With hybrid DFT (HSE06), we obtain for cubic RbK₂P in Fm3̄m, no. 225 a calculated smallest direct gap of 1.606 eV.
Calculations on orthorhombic Sc₄Cu₄Al₄InSn₃ in Immm, no. 71 with DFT (r2SCAN) yield an energy of formation of -0.35 eV per atom.
With MS-PBEl, we obtain for tetragonal ScAg₅ in P4/mmm, no. 123 a density of states within about 0.4 eV of the Fermi level of 0.405 states/eV per atom.
With rVV10, we obtain for a free-standing 2D crystal of orthorhombic LiZnCl₃ in Cmc2₁, no. 36 (1-layer) a mean electron mass of 0.51 electron masses.
With PET-MAD-S 1.6+D3(BJ) (machine-learned potential), we obtain for a free-standing 2D crystal of tetragonal zirconium monotelluride in P4/nmm, no. 129 (1-layer) an energy of formation of -0.95 eV per atom.
Calculations on Cd substituting for Bi in Ba2Au7Bi in P-4m2 (1 in 4) with r2SCAN+rVV10 yield a density of states within about 0.4 eV of the Fermi level of 0.319 states/eV per atom.
With optB86b-vdW, we obtain for rhombohedral Ta₅Ga₂C₃ in R3̄m, no. 166 a density of states within about 0.4 eV of the Fermi level of 0.284 states/eV per atom.
With TASK, we obtain for tetragonal BaLaZrTiN₅ in I4/mmm, no. 139 a density of states within about 0.4 eV of the Fermi level of 0.511 states/eV per atom.
Calculations on cadmium replacing silver (CdAg) (13-fold site) in hexagonal Ag₂Sn in P6̄2m, no. 189 (site fraction 1/18) with DFT (r2SCAN) yield a lattice constant a of 8.154 Å, a lattice constant c of 3.162 Å, a mean distance from the doped site to its 13 nearest neighbours of 3.150 Å and a change in volume per atom of 1.226 %.
With DFT (r2SCAN), we obtain for a neutral C vacancy (site 1 of 6) in GeSi3C3Sn in P1 (32-atom cell) a density of states within about 0.4 eV of the Fermi level of 0.144 states/eV per atom.
With r2SCAN+rVV10, we obtain for neutral hydrogen at an interstitial site (Hᵢ) in monoclinic Zn₂SnSi₂O₈ in C2/m, no. 12 (vs. pure elements, 26 atoms/cell) a defect formation energy of 1.18 eV.
Calculations on silver replacing strontium (AgSr) in orthorhombic distrontium copper trioxide in Immm, no. 71 (site fraction 1/10) with DFT-PBEsol yield a density of states within about 0.4 eV of the Fermi level of 0.106 states/eV per atom.
With SCAN, we obtain for orthorhombic RhPt₅In₂ in Pbam, no. 55 a density of states within about 0.4 eV of the Fermi level of 0.697 states/eV per atom.
Calculations on a (100)-oriented orthorhombic CaNi₂P₄ surface in Fddd, no. 70 (t_film = 5.1 Å) with hybrid DFT (HSE06) yield a density of states within about 0.2 eV of the Fermi level of 0.321 states/eV per atom.
Calculations on a (101̄1)-oriented rhombohedral Li₂CaAg₂As₂ surface in R3̄m, no. 166 (t_film = 11.2 Å) with DFT-PBEsol yield a surface energy of 0.98 J/m².
With DFT-PBEsol, we obtain for a (110)-oriented orthorhombic CaLa₃Pt₂ surface in Pmc2₁, no. 26 (t_film = 13.0 Å) a surface energy of 0.86 J/m².